Formula	Symmetry	Case	Theory	Remark	Result
Nb2NiBi	P21/m	-	hybrid DFT (HSE06)	-	density of states N(E) averaged over approximately E_F ± 0.2 eV 0.526 states/eV per atom
indium copper bismuth antimonide (In₂Cu₂BiSb)	P-4m2	-	sX-LDA	doubtful: the k-mesh, or the interpolation on it, may be too coarse	density of states N(E) averaged over approximately E_F ± 0.2 eV 0.382 states/eV per atom
Co₂OS	I-42d	-	DFT (r2SCAN)	not the ground state; doubtful	density of states N(E) averaged over approximately E_F ± 0.2 eV 1.033 states/eV per atom
intermetallic Ta₅Mn	Cmmm	-4.5% biaxial strain in the (001) plane	DFT-PBEsol	-	density of states N(E) averaged over approximately E_F ± 0.2 eV 0.988 states/eV per atom; E(ε) − E(0) 70.65 meV atom⁻¹; mean in-plane normal stress in the tension-positive convention -15.92 GPa
TaW2Cu	Fm-3m	-	DFT (LDA)	-	density of states N(E) averaged over approximately E_F ± 0.2 eV 0.899 states/eV per atom
hafnium cobalt telluride (Hf₆CoTe₂)	P-62m	-	DFT-PBEsol	-	density of states N(E) averaged over approximately E_F ± 0.2 eV 0.541 states/eV per atom; Voigt–Reuss–Hill shear modulus 73.26 GPa; Hill-averaged Young's modulus 186.2 GPa; elastic constant C11 226.1 GPa; elastic constant C12 94.18 GPa; elastic constant C13 90.31 GPa
intermetallic Na₂Hg₂CaBi₂	R-3m	+2% biaxial strain in the (0001) plane, other dimensions held	DFT-PBEsol	-	density of states N(E) averaged over approximately E_F ± 0.2 eV 0.337 states/eV per atom; E(ε) − E(0) 5.698 meV atom⁻¹; mean in-plane normal stress in the tension-positive convention 1.519 GPa
Nb4InGaC2	P-6m2	-2.4% biaxial strain in the (0001) plane, other dimensions held	DFT-PBEsol	-	density of states N(E) averaged over approximately E_F ± 0.2 eV 0.415 states/eV per atom; E(ε) − E(0) 24.06 meV atom⁻¹; mean in-plane normal stress in the tension-positive convention -11.23 GPa
HfTaV2O6	R3	on the lattice of TiTaV2O6	DFT-PBEsol	-	density of states N(E) averaged over approximately E_F ± 0.2 eV 0.402 states/eV per atom; DOS spin polarization near E_F 50.54 %; largest atomic spin magnetic moment 1.667 Bohr magnetons
ordered AlP₀.₈As₀.₂	R-3m	-	DFT-PBEsol	-	density of states N(E) averaged over approximately E_F ± 0.2 eV 0.310 states/eV per atom; Voigt–Reuss–Hill shear modulus 51.62 GPa; Hill-averaged Young's modulus 132.8 GPa; elastic constant C11 170.3 GPa; elastic constant C12 66.32 GPa; elastic constant C13 76.20 GPa
zinc lead telluride (ZnPbTe₂)	P4/mmm	-	DFT (LDA)	-	density of states N(E) averaged over approximately E_F ± 0.2 eV 0.312 states/eV per atom; avg. Fermi velocity v_F 5.525 10⁵ m/s
intermetallic FeZn₆	Fm-3m	+2% biaxial strain in the (111) plane	DFT (r2SCAN)	-	density of states N(E) averaged over approximately E_F ± 0.2 eV 0.339 states/eV per atom; DOS spin polarization near E_F -0.10 %; E(ε) − E(0) 6.716 meV atom⁻¹; mean in-plane normal stress in the tension-positive convention 3.297 GPa
tantalum tungsten sulfide (Ta₃WS₆)	R3	-	MS-PBEl	-	density of states N(E) averaged over approximately E_F ± 0.2 eV 0.549 states/eV per atom
Zr₂VS₂Se₄	P3m1	-	rev-vdW-DF2	-	density of states N(E) averaged over approximately E_F ± 0.2 eV 0.313 states/eV per atom; DOS spin polarization near E_F 64.69 %; largest atomic spin magnetic moment 1.232 Bohr magnetons
In₄SbSe₃	I4/mmm	-	MS-PBEl	-	density of states N(E) averaged over approximately E_F ± 0.2 eV 0.364 states/eV per atom
intermetallic Mn₂Co₅Pt	P4mm	-	DFT (r2SCAN)	-	density of states N(E) averaged over approximately E_F ± 0.2 eV 0.656 states/eV per atom; DOS spin polarization near E_F -56.08 %; largest atomic spin magnetic moment 3.650 Bohr magnetons
hafnium zirconium vanadium selenide (HfZrVSe₆)	P312	-	OFR2	-	density of states N(E) averaged over approximately E_F ± 0.2 eV 0.448 states/eV per atom; DOS spin polarization near E_F 79.72 %; largest atomic spin magnetic moment 1.382 Bohr magnetons
Eu2MgZnAl6	C222	+3% biaxial strain in the (100) plane, other dimensions held	DFT-PBEsol	doubtful	density of states N(E) averaged over approximately E_F ± 0.2 eV 0.828 states/eV per atom
intermetallic SrLaSn₄	P2/m	-	DFT-PBEsol	doubtful	density of states N(E) averaged over approximately E_F ± 0.2 eV 0.508 states/eV per atom
AuCu2S2	I4/mmm	on the lattice of AuAg2S2	DFT (LDA)	-	density of states N(E) averaged over approximately E_F ± 0.2 eV 0.279 states/eV per atom
niobium tin selenide (NbSn₂Se₆)	C2/m	at 1.5 GPa	HSE06+D3(BJ)	-	density of states N(E) averaged over approximately E_F ± 0.2 eV 0.117 states/eV per atom
Ge₇C	Pmm2	+3% biaxial strain in the (010) plane, other dimensions held	optB88-vdW	-	density of states N(E) averaged over approximately E_F ± 0.2 eV 0.080 states/eV per atom
intermetallic VCo₅Al₂	R-3m	-	BEEF-vdW	doubtful: the run may have ended in a false, metastable or unconverged electronic or spin state	density of states N(E) averaged over approximately E_F ± 0.2 eV 1.525 states/eV per atom; DOS spin polarization near E_F 27.28 %; largest atomic spin magnetic moment 0.990 Bohr magnetons
yttrium platinum germanide (YPt₃Ge)	P4mm	-	HSE12s	-	density of states N(E) averaged over approximately E_F ± 0.2 eV 0.342 states/eV per atom
lithium ytterbium gold phosphide (LiYbAu₂P₂)	P-3m1	on the lattice of LiYbCu2P2	DFT (r2SCAN)	-	density of states N(E) averaged over approximately E_F ± 0.2 eV 0.534 states/eV per atom; Voigt–Reuss–Hill shear modulus 32.50 GPa; Hill-averaged Young's modulus 91.58 GPa; elastic constant C11 307.2 GPa; elastic constant C12 165.7 GPa; elastic constant C13 114.5 GPa
Nb3Au	Pm-3n	-2.4% biaxial strain in the (001) plane	AM05	-	density of states N(E) averaged over approximately E_F ± 0.2 eV 1.397 states/eV per atom
vanadium molybdenum silicide (V₃Mo₃Si₂)	R32	-	hybrid DFT (HSE06)	-	density of states N(E) averaged over approximately E_F ± 0.2 eV 0.281 states/eV per atom
β-MoB	Cmcm	-1.6% uniaxial strain along [010]	AM05	doubtful: the k-mesh, or the interpolation on it, may be too coarse	density of states N(E) averaged over approximately E_F ± 0.2 eV 0.446 states/eV per atom; avg. Fermi velocity v_F 5.734 10⁵ m/s
intermetallic Y₂Co₄In₃	P-3m1	-	DFT-PBEsol	-	density of states N(E) averaged over approximately E_F ± 0.2 eV 0.417 states/eV per atom; DOS spin polarization near E_F 47.71 %; largest atomic spin magnetic moment 1.064 Bohr magnetons
intermetallic Hf₅Cd₄Al	P4/mmm	+0.5% biaxial strain in the (001) plane	DFT (r2SCAN)	-	density of states N(E) averaged over approximately E_F ± 0.2 eV 0.833 states/eV per atom; E(ε) − E(0) 0.285 meV atom⁻¹; mean in-plane normal stress in the tension-positive convention 0.430 GPa
platinum palladium silicide (PtPdSi)	Amm2	-	LDA+SOC	-	density of states N(E) averaged over approximately E_F ± 0.2 eV 0.221 states/eV per atom
titanium sulfide (TiS₂)	P6₃/mmc	-	v2-sregTM	-	density of states N(E) averaged over approximately E_F ± 0.2 eV 0.304 states/eV per atom